PBEsol on HSE06 geometries run on bixbyite In2O3, O-site Te (TeO), charge +1, spin 1/2, about C1 symmetry, nucleus: In with 6 O at 2.12 to 2.25 Å, 4.24 Å from the atom with the most spin (remark: this charge is never the stable one) finished: e²Qq/h of ¹¹⁵In = 147 MHz, net unpaired spin inside the atomic Voronoi polyhedron = 0.010 electrons